crystal & space group & theory & result \\
\hline
Ba$_6$GeO$_8$ & Fm$\bar{3}$m & r2SCAN+rVV10 & computed direct band gap 0.980 eV \\
AgSc$_2$Zn & P4/mmm & AM05 & density of states within about 0.2 eV of the Fermi energy 0.851 states/eV per atom; mean magnitude of the group velocity on the Fermi surface 2.599 10⁵ m/s \\